DFT results

O3-type sodium chromium disulfide by HSE06 => theoretical band gap 2.35 eV
CdAg2Cs2As2 (C2/m) by HSE06 => theoretical band gap 2.24 eV